Calculated properties

| Crystal | Space group | Method | Remark | Bulk elastic modulus [GPa] |
|---|---|---|---|---|
| Si3C2Ge | I-4m2 | SevenNet-l3i5 (machine-learned potential) | doubtful: it relaxed to a cell whose proportions differ from the given one's by over 8% | 128 |